{"compound": "NbSi2", "space_group": "P6222, #180", "system": "0.2 at.% excess Nb", "method": "RPBE + dilute-defect thermodynamics", "remark": "the same calculation in r2SCAN missed its lab check on diffusion in compounds; a lower path may exist", "in-plane (⟂ c) effective diffusion activation energy at 300 °C, Nb vacancy mechanism, including formation and migration terms [eV]": 8.75, "total effective activation energy Q for diffusion perpendicular to the c axis by the Nb antisite/vacancy defect pair at 300 °C, sum of formation and migration terms [eV]": 2.16, "total effective activation energy Q for diffusion perpendicular to the c axis by the Si antisite/vacancy defect pair at 300 °C, sum of formation and migration terms [eV]": 14.26, "Q_2V,eff (⟂ c, 300 °C), E_f,2V + E_m,2V [eV]": 7.59, "effective activation energy of diffusion perpendicular to the c axis at 300 °C, Nb interstitial mechanism, formation and migration included [eV]": 4.66}